First-principles data

[PBE0-D3(BJ)//ωB97X-D3(BJ)] gas-phase protolysis TaH3Cp2 + HCl → TaH3CpCl + CpH (remark: the same calculation in ωB97M-V missed its lab check on activation energies): activation enthalpy at 298 K relative to the separated reactants on the singlet surface = 155.3 kJ mol⁻¹
[PW6B95-D3(BJ)//ωB97X-D3(BJ)] protolytic elimination of HI from HfI4 + H2O2 to form Hf(OOH)I3 in the gas phase (remark: the same calculation in ωB97M-V missed its lab check on activation energies): activation enthalpy at 298 K relative to the separated reactants on the singlet surface = 2.4 kJ mol⁻¹
[PW6B95-D3(BJ)//ωB97X-D3(BJ)] the gas-phase ligand exchange WH2Cp2 + BCl3 → WHCp2Cl + BHCl2 (remark: not checked against measurements): activation enthalpy at 298 K relative to the separated reactants on the singlet surface = 39.8 kJ mol⁻¹
[PBE0-D3(BJ)//ωB97X-D3(BJ)] protolytic elimination of HCl from RuCl2(CO)3 + HCOOH to form Ru(HCOO)Cl(CO)3 in the gas phase (remark: the same calculation in ωB97M-V missed its lab check on activation energies; the saddle lies below the separated products): activation enthalpy at 298 K relative to the separated reactants on the singlet surface = -31.4 kJ mol⁻¹